MAX-phase Ti2GaN(0001)/orthorhombic CaNb2O4(010) was studied in r2SCAN+rVV10 with HSE06 band edges (remark: this method failed a lab check: a barrier's change between two metals on one substrate), where its Ec − EF at the interface equals 2.07 eV and its EF − Ev at the interface equals 0.02 eV.
the 1L MoTe2/ZrO1.45N0.36 interface was studied in r2SCAN with hybrid band edges (remark: a learned potential made the glass; this method failed its lab check), where its conduction-band offset ΔEc (barrier for electrons) equals 1.17 eV and its valence-band offset ΔEv (barrier for holes) equals 1.595 eV.